- Zn on Si's site near the interface of amorphous SiO2 on amorphous InGaZnO4, 2.1 Å into the amorphous SiO2 from interface 2, at a site bonded to 4 O: hybrid DFT (HSE06) (remark: one site in one model) total spin moment in charge state -2 0.00 μB, minimum bond length at the Zn atom (Zn–O bond), charge state -2 1.856 Å, IAO-based partial atomic charge on Zn at total charge -2 1.53 e